Computed values

Sn2Pt2S3Se3Te2 (space group Pm) / PBE (remark: doubtful: so small a gap may close between the k-points) / theoretical band gap: 0.10 eV
Al$_2$NP (space group R3m), neutral Al$_{\mathrm{i}}$, relative to the pure elements, supercell of 28 atoms / PBEsol+D3(BJ) (remark: doubtful: it includes the strain energy of another functional's geometry) / formation energy E$_f$: 1.53 eV
ZrCuSi$_2$(100) (space group P4/nmm), slab thickness = 3.7 Å / PBE (remark: doubtful: it includes the strain energy of another functional's geometry) / surface formation energy: 1.67 J/m^2
Ga2NP (space group R3m), (11-20) surface, 7.0 Å film / vdW-DF-cx / CBM depth below vacuum: 4.13 eV
Ge2STe (space group Cm), neutral Te-on-S antisite (site 1 of 2), 32-atom cell, from the pure elements / PET-OMAD-S (machine-learned potential) / formation energy E$_f$: 0.45 eV
ordered AlP$_{0.25}$As$_{0.75}$ (space group Pmm2), neutral P$_{\mathrm{As}}$ (site 1 of 2), relative to the pure elements, supercell of 32 atoms / SCAN (remark: doubtful: it includes the strain energy of another functional's geometry) / formation energy E$_f$: -0.27 eV
HfWCo$_2$Si$_2$(010) (space group Pmc2$_1$), slab thickness = 21.2 Å / AM05 / E$_{vac}$ − E$_F$: 3.45 eV
Cd$_3$SeTe$_2$ (space group C2), neutral Te$_{\mathrm{Cd}}$ (next to 2 Se and 2 Te), relative to the pure elements, supercell of 24 atoms / optB88-vdW (remark: doubtful: it includes the strain energy of another functional's geometry) / formation energy E$_f$: 1.92 eV
CoPt(11$\bar{2}$0) (space group R$\bar{3}$m), slab thickness = 8.0 Å / LDA / E$_{vac}$ − E$_F$: 5.25 eV
PtCdAl4 (space group R-3m) / PET-OMat-S (machine-learned potential) / elastic modulus C$_{44}$: 28.71 GPa / Voigt-Reuss-Hill Poisson ratio ν$_{VRH}$: 0.361 / v$_L$ (polycrystal): 4.485 km/s / speed of sound (shear waves, polycrystal): 2.090 km/s / elastic Debye temperature θ$_D$: 261.4 K
ordered Ba$_{0.5}$Sr$_{0.5}$CaSn (space group Pmn2$_1$), K$_{\mathrm{Ca}}$ (site 2 of 2), 1/8 substitution / MACE-MPA-0 (machine-learned potential) / ΔE$_{sub}$: 1.20 eV
SrLa$_2$In (space group Fm$\bar{3}$m) / PBE / ΔE$_f$: -0.12 eV per atom
KHgAs (space group P63/mmc), Ga substituting for Hg, 1 in 8 / B3LYP (remark: doubtful) / total spin magnetic moment of the cell: 0.000 Bohr magnetons / maximum site-projected spin moment: 0.000 Bohr magnetons
wurtzite ZnO (space group P63mc), (10-10) surface, 5.7 Å film / HSE06@PBE / CBM depth below vacuum: 4.42 eV; vs measured: electron affinity = 4.6 eV (single crystal, (10-10) face, sputtered and annealed, extrapolated to time zero after annealing, ARUPS)
AlBN2 (space group Cm), (010) surface, 6.8 Å film / PBEsol / mean distance to the closest neighbouring atom: 1.564 Å / film thickness measured between the outermost atomic centers: 5.651 Å / separation of the closest pair of atoms: 1.440 Å
orthorhombic NiGe(010), slab thickness = 8.6 Å / LDA / E$_{vac}$ − E$_F$: 4.76 eV
ordered Ta$_{0.5}$Nb$_{0.5}$Ru(110) (space group P4/mmm), slab thickness = 6.4 Å / rVV10 (remark: doubtful: it includes the strain energy of another functional's geometry) / surface formation energy: 2.53 J/m^2
RuIrCo (space group P3m1), (11-20) surface, 3.9 Å film / LDA / E$_{vac}$ − E$_F$: 4.88 eV
In$_2$GaP$_3$ (space group P3m1), Zn$_{\mathrm{In}}$ (site 2 of 2), 1/8 substitution / LDA (remark: doubtful: it includes the strain energy of another functional's geometry) / ΔE$_{sub}$: 0.44 eV
BaH2 (space group Pnma), La substituting for Ba, 1 in 8 / SCAN (remark: doubtful) / total spin magnetic moment of the cell: 0.375 Bohr magnetons / maximum site-projected spin moment: 0.028 Bohr magnetons
ordered In$_{0.5}$Al$_{0.5}$N (space group I$\bar{4}$2d), neutral V$_{\mathrm{N}}$, supercell of 32 atoms / r2SCAN / maximum host-atom displacement Δr$_{max}$: 0.197 Å
ordered PbSe$_{0.25}$S$_{0.75}$, two-dimensional (2D) nanosheet / PBEsol (remark: doubtful) / CBM depth below vacuum: 2.95 eV
9R-ZnS (space group R3m), neutral S vacancy (site 1 of 3), 24-atom cell / r2SCAN / theoretical largest energy gap near the Fermi level: 1.996 eV / theoretical HOMO-LUMO gap: 1.996 eV; vs measured: undoped ZnS (sphalerite, F-43m): band gap = 3.7 eV (0 K)
CrSiTe3 (space group R-3), sheet, 1 layer / rev-vdW-DF2 / CBM depth below vacuum: 4.70 eV
LiCo$_3$Fe$_3$Si$_3$Ge (space group R3m) / WC (remark: doubtful: it includes the strain energy of another functional's geometry) / ΔE$_f$: -0.37 eV per atom
ordered Cd$_{0.5}$Zn$_{0.5}$O(11$\bar{2}$0) (space group P3m1), slab thickness = 10.1 Å / LDA / ionization potential: 5.92 eV
ordered Sn$_{0.25}$Si$_{0.75}$(010) (space group Fmm2), 19.3 Å film with H-terminated surfaces / rSCAN / theoretical smallest direct gap: 0.698 eV
TiMoS$_2$Se$_2$ (space group P$\bar{6}$m2) / GFN1-xTB (tight binding) (remark: doubtful: it relaxed to a cell whose proportions differ from the given one's by over 8%) / mean density of states in a window of roughly ±0.4 eV centred on E$_F$: 0.570 states/eV per atom
ScGaO3 (space group C2/m) / PBEsol / total (electronic + ionic) dielectric constant: 13.4
TiAlSi (space group Fdd2) / SCAN / mean density of states in a window of roughly ±0.4 eV centred on E$_F$: 0.716 states/eV per atom
ordered W$_{0.5}$Mo$_{0.5}$(010) (space group Cmmm), slab thickness = 4.4 Å / RPBE / mean density of states in a window of roughly ±0.2 eV centred on E$_F$: 1.042 states/eV per atom
In4SbAs3 (space group Cm) / optB88-vdW / ΔE$_f$: -0.18 eV per atom